Simulation summary

| Formula | System | Functional | Remark | Result |
|---|---|---|---|---|
| clean Si0.75Ge0.25(001)-(2×1) strained to Si (−1.0%) | reaction BH3(g) → BH2* + H* (dissociative adsorption) at the two atoms of one dimer (bare Si and bare Si), periodic surface cell, 2.36 nm² | RPBE//r2SCAN+rVV10 | not checked against measurements; one random arrangement of the alloy | ΔE_ads before reaction (negative if bound) -1.60 eV; E_rxn (product vs. separated reactants) -1.55 eV |
| dimer-reconstructed Si(100)-(2×1) surface with each dimer atom capped by one H | etch step (*Si)2(*SiH)Si(OH) + H2O2(g) → (*Si)2Si(OH)2 + *SiH(OH) (H2O2 breaking the Si-Si dimer bond), 1.18 nm^2 surface supercell | HSE06-D3(BJ)//r2SCAN+rVV10 | not checked against measurements | adsorption energy of the reactant in the initial state, negative when bound -0.39 eV; product energy with respect to the separated reactants -5.41 eV |